Computed values

With HSE06 on r2SCAN geometries, we obtain for the recoil ejection of SiF from the surface of Si(100)-(2×1), with one Cl on each dimer atom, then modified (Cl replaced by F: 6.8 per nm²) (kick along the outward normal to the group SiF as a whole, which has 3 Si-Si bonds to the surface and whose Si lies 1.51 Å below the highest atom, 1.18 nm² cell at 0 K) (remark: the same calculation in r2SCAN missed its lab check on differences between elements' cohesive energies) an unrelaxed removal energy of neutral SiF (all atoms fixed) of 6.29 eV.